Simulation summary

According to B3LYP-D4/C-PCM with 12 explicit outer waters, aqueous-phase [WOF(OH)3]− (TBP-5, doublet) has an average tungsten–fluorine bond length of 1.998 Å, a d_avg(W=O) of 1.726 Å, an average W–OH bond length of 1.982 Å, a hydrogen-bond number NHB (donor: solute, acceptor: outer waters) of 3 and a no. of H-bonds accepted from outer H₂O of 7.